DFT results

r2SCAN, with independent particles gives B2 Bi1 Hf2 (P-6m2, #187) a film k at 365 nm of 2.41 and a Re(ñ) of the film at 365 nm of 2.61.